DFT results

According to HSE06, a Si vacancy near the interface of SiO2 on relaxed Si0.75Ge0.25(001) (7.9 Å into the Si0.75Ge0.25 from interface 1, at a site bonded to 1 Ge + 3 Si, Fermi level at the VBM of Si0.75Ge0.25, against Si) (remark: one site in one model; the defect moves or rebonds away from this site; not checked against measurements) has a formation energy (charge -1) of 4.36 eV.

At the optB88-vdW//rev-vdW-DF2 level, NiCl/Si-terminated NiSi$_{2}$(111) with an Cl precoverage of 8.7 nm⁻² (A = 1.15 nm²) (remark: the same calculation in rev-vdW-DF2 missed its lab check on clean surfaces; the surface itself rearranges; the layer rearranges into a higher form than its reference, and a lower one may exist) shows a formation energy (against Ni(s), HCl(g) and H2(g)) of 0.06 eV and a change in adsorption energy from the clean surface (positive if weaker) of 1.42 eV.

According to r²SCAN, interstitial O in amorphous In-Ga-Zn oxide (In:Ga:Zn = 1:2:1) (at a site where it rests at charge 0 as a peroxide ion, with O bonded to In at 2.11 Å, In at 2.21 Å, and O bonded to Zn at 2.03 Å, Zn at 2.21 Å, In at 2.25 Å, Fermi level at the conduction band minimum, against ½O2) (remark: a learned potential made the glass; not checked against measurements, and a related check on crystals missed; a single hole may be bound too weakly; one site in one model) has a formation energy (charge -1) of 0.17 eV.

According to HISS, gallium interstitial close to the amorphous HfO$_{2}$/amorphous InGaZn$_{4}$O$_{7}$ interface (1.0 Å into the amorphous InGaZn4O7 from interface 2, bonded to 5 O at charge +3, Fermi level at the VBM of amorphous InGaZn4O7, against α-Ga) (remark: one site in one model; includes a wider rearrangement of the stack; the defect moves or rebonds away from this site; not converged with the cell's size; a hybrid's energy for a metal is a doubtful reference; not checked against measurements) has a formation energy (charge +3) of -11.45 eV.

According to rev-vdW-DF2, MeCp-precovered Ru(0001) (1.9 ligands/nm²) with adsorbed COOH (A = 1.59 nm²) (remark: this method missed its lab check on clean surfaces) has a formation energy (against H2O(g), CH4(g) and H2(g)) of 0.85 eV.

According to HSE06, an interstitial H atom near the interface of SiO$_{2}$ with GaN(1$\bar{1}$00) (1.3 Å into the GaN from interface 2, bonded to 1 N at charge +1, bonded to 3 Ga at charge -1, Fermi level at the VBM of GaN, against H2 molecules) (remark: one site in one model; its depth differs with its charge; not checked against measurements) has a formation energy (charge -1) of 4.96 eV.

At the r²SCAN level, near-interface Ga vacancy in a pseudomorphic Al$_{0.25}$Ga$_{0.75}$N/GaN(0001) heterostructure (3.5 Å into the Al0.25Ga0.75N from interface 2, the N face, (000-1), of GaN against Al0.25Ga0.75N, at a site bonded to 4 N, Fermi level at the VBM of GaN, against α-Ga) (remark: one site in one model; not checked against measurements) shows a formation energy (charge 0) of 7.45 eV, a formation energy (charge -1) of 8.33 eV, a formation energy (charge -2) of 9.58 eV and a formation energy (charge -3) of 11.21 eV.

At the rev-vdW-DF2 level, SiH$_{3}$SiH$_{2}$* on Si-terminated TaSi$_{2}$(10$\bar{1}$2) precovered by CH$_{3}$* at 7.9 nm⁻² (A = 1.53 nm²) (remark: this method missed its lab check on clean surfaces; the surface itself rearranges; the layer rearranges into a higher form than its reference, and a lower one may exist; an adsorbed state may be short-lived; the layer has a lower arrangement that the search missed) shows a formation energy (against SiH4(g) and H2(g)) of -0.76 eV.

At the RPBE//rev-vdW-DF2 level, cyclo[CH(SiI2)CHCHCHCH] adsorbed on Sc/Si-terminated ScSi(010) (axes c < a < b) (remark: the same calculation in rev-vdW-DF2 missed its lab check; some starts fell apart, so it may be short-lived) shows a formation energy (against HI(g), SiH4(g), CH4(g) and H2(g)) of 4.22 eV.

At the HISS level, an interstitial H atom near the interface of Al$_{0.5}$Ga$_{0.5}$N strained in-plane to GaN(0001) (2.7 Å into the GaN from interface 1, the Ga face, (0001), of GaN against Al0.5Ga0.5N, bonded to 1 N at charge +1, bonded to 3 Ga at charge -1, Fermi level at the VBM of GaN, against H2 molecules) (remark: one site in one model; not checked against measurements) shows a formation energy (charge 0) of 3.13 eV and a formation energy (charge -1) of 5.56 eV.

At the r²SCAN+rVV10//rev-vdW-DF2 level, CH2 adsorbed on Mo(110) precovered with 3.6 PF3 per nm² (1.12 nm² cell) (remark: the same calculation in rev-vdW-DF2 missed its lab check on clean surfaces) shows a formation energy (against CH4(g) and H2(g)) of 0.22 eV and a change in adsorption energy from the clean surface (positive if weaker) of 0.03 eV.

At the RPBE//rev-vdW-DF2 level, SiH$_{3}$/Si-terminated NbSi$_{2}$(10$\bar{1}$2) with an Br precoverage of 6.5 nm⁻² (A = 1.53 nm²) (remark: the same calculation in rev-vdW-DF2 missed its lab check on clean surfaces; the surface itself rearranges) shows a formation energy (against SiH4(g) and H2(g)) of 0.50 eV and a change in adsorption energy from the clean surface (positive if weaker) of 0.91 eV.

At the r²SCAN+rVV10//rev-vdW-DF2 level, Al(N(CH3)2)Cp adsorbed on Al-terminated D023-ZrAl3(110) (remark: the same calculation in rev-vdW-DF2 missed its lab check) shows a formation energy (against Al(s), CH4(g), NH3(g) and H2(g)) of 6.22 eV.

At the optB88-vdW//rev-vdW-DF2 level, MoP(PF3)3 adsorbed on Mo/N-terminated β-Mo2N(001) (remark: the same calculation in rev-vdW-DF2 missed its lab check; some starts fell apart, so it may be short-lived) shows a formation energy (against Mo(s), HF(g), PH3(g) and H2(g)) of -10.24 eV.

According to r²SCAN+rVV10//rev-vdW-DF2, CH$_{2}$CHCH$_{2}$ on Pt(111) (remark: the same calculation in rev-vdW-DF2 missed its lab check) has a formation energy (against CH4(g) and H2(g)) of 1.69 eV.

At the HISS level, a near-interface Ge vacancy in GeO$_{2}$/Ge(001) (Ge region, 5.1 Å from interface no. 1, 4 Ge in the site's first coordination shell, ε$_{F}$ at the Ge valence band top, atoms exchanged with elemental Ge) (remark: one site in one model; not converged with the cell's size; not checked against measurements) shows a formation energy (charge +1) of 3.65 eV, a formation energy (charge 0) of 3.47 eV, a formation energy (charge -1) of 3.84 eV, a formation energy (charge -2) of 4.31 eV and a formation energy (charge -3) of 5.29 eV.

According to HSE06, oxygen vacancy (V_O) in amorphous indium zinc oxide with In:Zn = 5:1 (averaged over 8 sites with 4 In neighbours around the O site, E$_{F}$ at the CBM, relative to ½O$_{2}$) (remark: a learned potential made the glass; not checked against measurements) has a formation energy (charge +2) of 1.55 eV.

At the DD-PBE0 level, amorphous indium gallium zinc oxide (In:Ga:Zn = 4:2:3 in atomic ratio) with interstitial oxygen (site hosting a peroxo group at defect charge 0, one O neighboring Zn at 1.91 Å and In at 2.18 Å, its partner three In at 2.22, 2.28 and 2.31 Å, Fermi level at the bottom of the conduction band, with respect to 1/2 O$_{2}$) (remark: a learned potential made the glass; not checked against measurements, and a related check on crystals missed; a single hole may be bound too weakly; one site in one model; a lower form of another sort isn't counted) shows a formation energy (charge -1) of -0.09 eV.

At the r²SCAN+rVV10//rev-vdW-DF2 level, SiH$_{3}$SiHSiH$_{3}$ on Ni/Si-terminated NiSi(111) with preadsorbed acac (1.9 nm⁻²) (1.54 nm² cell, acac: acetylacetonate) (remark: the same calculation in rev-vdW-DF2 missed its lab check on clean surfaces) shows a formation energy (against SiH4(g) and H2(g)) of -1.07 eV.

At the rev-vdW-DF2 level, the AlH(CH$_{3}$)/CoAl(110) adsorption system (Al/Co-terminated, 6.6 CH$_{3}$/nm² preadsorbed) (A = 0.91 nm²) (remark: this method missed its lab check on clean surfaces; the layer rearranges into a higher form than its reference, and a lower one may exist) shows a formation energy (against Al(s) and CH4(g)) of -0.76 eV and a change in adsorption energy from the clean surface (positive if weaker) of 0.78 eV.

According to r²SCAN+rVV10//rev-vdW-DF2, OOH on CO-precovered Rh(111) (9.9 CO/nm²) (A = 1.01 nm²) (remark: the same calculation in rev-vdW-DF2 missed its lab check on clean surfaces; an adsorbed state may be short-lived; the slab's lower magnetic state isn't used) has a formation energy (against H2O(g) and H2(g)) of 3.43 eV.

According to RPBE//rev-vdW-DF2, cyclo[C(CH2CH3)(SiI2)CHCHCHCH] adsorbed on Co/Si-terminated CoSi2(110) (remark: the same calculation in rev-vdW-DF2 missed its lab check; some starts fell apart, so it may be short-lived) has a formation energy (against CH4(g), SiH4(g), HI(g) and H2(g)) of 6.80 eV.

According to HSE06, an O vacancy near the o-HfO$_{2}$(100)/a-SiO$_{2}$ interface (0.6 Å into the amorphous SiO2 from interface 1, at a site bonded to 1 Hf + 1 Si, Fermi level at the VBM of orthorhombic HfO2, against O2 molecules) (remark: one site in one model; not checked against measurements) has a formation energy (charge +2) of -1.83 eV, a formation energy (charge +1) of 2.30 eV, a formation energy (charge 0) of 5.07 eV and a formation energy (charge -1) of 10.70 eV.

According to DD-PBE0, fluorine interstitial (F_i) in a-InGaZnO$_{4}$ quenched at a rate of 270 K/ps (site where it relaxes to a fluoride ion in the -1 charge state, F coordinated to Ga (1.97 Å) and In (2.18 Å), Fermi level at the CBM, relative to ½F$_{2}$) (remark: a learned potential made the glass; not checked against measurements; one site in one model) has a formation energy (charge -1) of -3.75 eV.